compound; space group; system; functional; remark; result
tetragonal FePt2Ga; I4/mmm; -; optB88-vdW; -; net moment 0.82 μB per atom
monoclinic UCd2O5; C2/c; +1% equibiaxial strain in (001); DFT (PBEsol); without LO-TO splitting; top optical phonon 701 cm⁻¹
tetragonal Ag2MgSnS4; I-42m; -; DFT (PBEsol); -; hole mass (harmonic mean over directions) 0.266 m_e
orthorhombic Hg7Cu; Fmmm; -; r2SCAN meta-GGA; -; density of states within about 0.2 eV of the Fermi level 0.338 states/eV per atom
Ga4B3As7; R3m; -; evGW0@r2SCAN; -; calculated smallest direct gap 1.062 eV
TiPtAg2; P21/m; -; DFT-LDA; -; density of states within about 0.2 eV of the Fermi level 0.551 states/eV per atom
ZrTi2PdNi3P4; Pm; -1.5% biaxial strain in the (001) plane; DFT (PBEsol); -; "density of states within about 0.4 eV of the Fermi level 0.431 states/eV per atom; energy relative to the unstrained cell 6.180 meV/atom; mean in-plane stress, positive in tension -4.685 GPa"
cubic BaSrLuFeO6; F-43m; -; PBEsol+DMFT; -; "largest lasting moment of a d shell in the paramagnet 2.896 μB; largest instantaneous moment of a d shell 3.154 μB"
hexagonal HfNi6Ge6; P6/mmm; +0.75% equibiaxial strain in (0001); PBEsol+SOC; -; density of states within about 0.4 eV of the Fermi level 0.584 states/eV per atom
monoclinic Mo5Ru2; C2/m; -; DFT (PBEsol); -; energy of formation 0.21 eV per atom
tetragonal UCoP2; P4/nmm; under uniaxial strain of +3% in the [001] direction, other dimensions fixed; DFT (PBEsol); -; "mean distance to the nearest neighbour 2.473 Å; shortest distance from U to its first shell of neighbours 2.834 Å; longest distance from U to its first shell of neighbours 3.075 Å"
trigonal InAl3As2P2; P3m1; -; DFT-LDA; -; calculated band gap 1.41 eV